Task: estimate the PBE+D3 result for Bi4Sb [I4/mmm].
Answer: volume 30.5 Å³/atom

Q: What does SevenNet-0 (machine-learned potential) give for SnGeO2Se2 [Cmmm] (remark: doubtful: it relaxed to a cell whose proportions differ from the given one's by over 8%)?
A: The volume is 18.1 Å³/atom.